Mg2SnHg2S5 (R3m), at 4 GPa | BEEF-vdW | average volume per atom: 20 Å³ per atom
Mn3CoAl4 (P4/mmm) | MACE-MPA-0 (machine-learned potential) | average volume per atom: 13 Å³ per atom
ordered Zr0.5Ti2.5S4 (Cmmm), +3% axial strain in the [001] direction | BEEF-vdW | density of electronic states g(E) within roughly 0.4 eV on either side of the Fermi level: 0.801 states/eV per atom
Pt2Ge3Se5 (R-3m) | r2SCAN | average volume per atom: 20 Å³ per atom
CuPdAu2In (P3m1) | PET-OMat-S (machine-learned potential) | average volume per atom: 19 Å³ per atom
cubic antiperovskite Ba3SnO, (001) in-plane biaxial strain of -1.5% | PET-MAD-S 1.6 (machine-learned potential) | energy relative to the unstrained structure: 4.036 meV/atom | average in-plane normal stress (+ tensile, − compressive): -1.360 GPa
RbZn2Br5 (C2) | SOGGA (remark: doubtful) | reciprocal of the direction-averaged inverse hole effective mass: 1.254 m_e
Mg2Pb (Fm-3m) | PBEsol | ΔH_f: -0.1 eV per atom; vs expt.: formation enthalpy = -52.72 kJ/mol
CoCu7 (P-6m2), at the lattice parameters of AgCu7 | r2SCAN | net magnetic moment μ: 0.3 μB per atom
Pb5Mg2Se2Te5 (R3m), (0001) in-plane biaxial strain of +1% | SevenNet-0 (machine-learned potential) | energy relative to the unstrained structure: 1.031 meV/atom | average in-plane normal stress (+ tensile, − compressive): 0.525 GPa
gallium(III) telluride (I41md), at the lattice parameters of Al2Te3 | vdW-DF2 | calculated direct band gap: 0.894 eV
Co2Ag3Al3 (P4/mmm), at 7.5 GPa | HSEsol | calculated band-gap energy: 0.0 eV
C28H22O2S4 (P21/c) | r2SCAN+D3(BJ) | calculated band-gap energy: 1.2 eV
Mg4CdHgS6 (P1) | MN15-L | m_e*: 0.29 m_e
InGaMgO4 (R3m), (0001) in-plane biaxial strain of +1.6% | PBEsol (remark: doubtful) | reciprocal of the direction-averaged inverse hole effective mass: 2.351 m_e
Cs2PdF3Cl (Amm2) | PBEsol (remark: doubtful) | reciprocal of the direction-averaged inverse hole effective mass: 2.934 m_e
Sr3RhC3P2N (Pm) | AM05 (remark: doubtful: it includes the strain energy of another functional's geometry) | ΔH_f: -0.3 eV per atom
MnFeSe2 (P-4m2), +3% axial strain in the [001] direction | rev-vdW-DF2 | density of electronic states g(E) within roughly 0.2 eV on either side of the Fermi level: 0.833 states/eV per atom | average band velocity magnitude at E_F: 2.439 10⁵ m/s | degree of spin polarisation around E_F: 8.82 % | largest atomic spin magnetic moment: 1.769 μB | energy relative to the unstrained structure: 1.689 meV/atom | axial stress under uniaxial loading (tensile positive): 1.040 GPa
Mo3MnIn2C2 (P3m1) | PET-OMat-S (machine-learned potential) | average volume per atom: 14 Å³ per atom
LaKSeTe (R3m) | r2SCAN | ΔH_f: -1.9 eV per atom
InGa3N3Sb (Cm), (001) in-plane biaxial strain of -1.2% | r2SCAN (remark: doubtful) | energy relative to the unstrained structure: 1.535 meV/atom
MgHgZn2Te4 (Amm2), (010) in-plane biaxial strain of +1% | vdW-DF2 | calculated band-gap energy: 0.5 eV
La2CrAlO6 (P4/mmm) | CHGNet 0.3.0 (machine-learned potential) (remark: not the ground state) | average volume per atom: 12 Å³ per atom
W2VO6 (P42/mnm) | HSE06 | aggregate shear-wave velocity V_S: 3.910 km s⁻¹ | Debye characteristic temperature from elastic data: 589.2 K